DFT results

| compound | symmetry | system | functional | result | expt. |
|---|---|---|---|---|---|
| La2ZnIn | P4/mmm | (110) surface, 8.0 Å film | PBEsol | density of states within about 0.2 eV of the Fermi level 1.006 states/eV per atom | - |
| MnS2 | R-3m | - | rVV10+SOC | density of states within about 0.2 eV of the Fermi level 0.288 states/eV per atom; largest spin moment on one atom 2.857 μB; largest orbital moment on one atom, in size 0.001 μB | MnS2 (pyrite, Pa-3): ordered moment = 5 μB (for Mn) |
| SrAg2Al2 | P4/nmm, no. 129 | - | r2SCAN | density of states within about 0.2 eV of the Fermi level 0.464 states/eV per atom | - |
| NbMo4SSe9 | Cm, no. 8 | isolated sheet, 1-layer | mTASK | density of states within about 0.2 eV of the Fermi level 0.377 states/eV per atom | - |
| CTa2 | - | (11-20) slab, t ≈ 8 Å, outermost Ta atoms replaced with Nb | PBEsol | density of states within about 0.2 eV of the Fermi level 0.613 states/eV per atom | - |
| Ba2Cu2BiS5 | C2/m | - | EV93 | density of states within about 0.2 eV of the Fermi level 0.543 states/eV per atom | - |
| Ti2PdN | R-3m | (11-20) surface, 8.8 Å film | r2SCAN | density of states within about 0.2 eV of the Fermi level 0.580 states/eV per atom | - |
| Ni5Si | P-62m, no. 189 | (10-10)-oriented surface, 7.3 Å thick layer | HSE06 | density of states within about 0.2 eV of the Fermi level 0.584 states/eV per atom | - |